Simulation summary

According to DFT-r2SCAN, La at the coincidence interface of Cu(111) with N-terminated TiN(111) (one solute atom per 0.66 nm², matched at 4:3 surface cells, rotated by 30°, TiN strained by -2.4% and -2.4%) (remark: not checked against measurements; an idealized interface, with no sites tried inside the TiN; may depend strongly on the coverage; the two sides sheared, so it depends on the coverage) has a free-surface segregation energy of a solute from a substitutional site in bulk Cu to the TiN fracture surface (negative if bound) of -7.45 eV.
At the DFT-r2SCAN level, Pd segregated at the Σ9 (114)[1-10] symmetric tilt grain boundary in fcc Cu (A = 1.08 nm² per solute) (remark: not checked against measurements) shows a free-surface segregation energy, ΔE_seg^FS, relative to substitutional solute in bulk Cu, for the lowest-energy site on either fracture surface (negative = segregation favored) of -0.26 eV.